Simulation summary

1. gas-phase ligand-exchange reaction Ga(C$_{2}$H$_{5}$)F$_{2}$ + Zn(C$_{2}$H$_{5}$)$_{2}$ → Ga(C$_{2}$H$_{5}$)$_{2}$F + Zn(C$_{2}$H$_{5}$)F: ωB97X-D3(BJ) r_Ga–C (new bond in product 1) 1.96 Å, Mayer bond index for the Ga-C bond formed in the first product 1.03, Hirshfeld charge q(Ga) in the first product 0.57 e, d(Zn–F) of the new bond in the second product 1.76 Å, MBO(Zn–F) for the new bond in the second product 0.79, q$_{Hirshfeld}$(Zn) in product 2 0.56 e
2. gas-phase protonolysis TS for Ga(C$_{2}$H$_{5}$)I$_{2}$ + HI → GaI$_{3}$ + C$_{2}$H$_{6}$, on the singlet surface: ωB97X-D3(BJ) breaking Ga–C bond length 2.07 Å, MBO(Ga–C) for the breaking bond 0.76, breaking H–I bond length 1.81 Å, MBO(H–I) for the breaking bond 0.59, length of the forming Ga–I bond 2.77 Å, MBO of the forming Ga–I bond 0.49
3. the gas-phase protolysis Ga(C2H5)3 + CH3CH2OH → Ga(CH3CH2O)(C2H5)2 + C2H6: ωB97X-D3(BJ) first reactant's reacting Ga–C bond length 1.98 Å, Mayer bond order (MBO) of the reactive Ga–C bond in the first reactant 1.01, atomic charge of Ga in the first reactant from Hirshfeld population analysis 0.50 e, R_H–O (reacting bond in reactant 2) 0.96 Å, H–O Mayer bond order in the second reactant (reacting bond) 0.98